* cubic ZnS (F-43m) doped with Al on 3.12% of the Zn sites (8.0×10²⁰ cm⁻³), non-SOC calculation, ordered array of neutral impurities, host at its undoped r2SCAN lattice constants: HSE06 on r²SCAN geometries (remark: this method missed its lab check) calculated dopant-induced band-gap change ΔEg between host-derived band edges -0.074 eV